Computed values

Q: What does transition-state theory on ωB97M-V//r2SCAN+rVV10 give for the etch step (*O)SiF3 + HF(g) + HF(g) → *OH + HF(g) + SiF4(g) (HF breaking the last Si-O back bond, with a second HF as the proton's relay; once the site has reacted with 2 HF) on a-SiO2 surface, OH coverage 4.1 nm⁻² (at a site where one Si atom starts bonded to F at 1.56, F at 1.57, F at 1.57, O at 1.60 Å, 1.45 nm² cell) (remark: r2SCAN+rVV10 missed its lab check on barriers; a higher saddle may lie on the way; one patch of a glass that a learned potential made; one site of one small amorphous model; the products lie above the transition state; the surface is metastable, as it has a lower form)?
A: The log10 of the rate constant of crossing the barrier in s⁻¹ (from the adsorbed state, 25 °C) is -4.9, the log10 of the rate constant of crossing the barrier in s⁻¹ (from the adsorbed state, 250 °C) is 1.9 and the log10 of the rate constant of crossing the barrier in s⁻¹ (from the adsorbed state, 600 °C) is 5.4.

Task: estimate the transition-state theory on HSE06-D3(BJ)//r2SCAN+rVV10 with a CCSD(T) cluster correction result for the reaction H* + H* → H2(g) (recombinative desorption) at the two atoms of one dimer (Si-H and Si-H) on hydrogen-passivated silicon (001) 2×1 surface with one Ge neighbour in the top layer, at the nearest equivalent site not bonded to the reaction site (2.36 nm² cell) (remark: r2SCAN+rVV10 missed its lab check on barriers).
Answer: log10 of the rate constant of crossing the barrier in s⁻¹ (400 °C) -7.6, log10 of the rate constant of crossing the barrier in s⁻¹ (600 °C) -2.8, log10 of the rate constant of crossing the barrier in s⁻¹ (800 °C) 0.2 and log10 of the rate constant of crossing the barrier in s⁻¹ (1000 °C) 2.3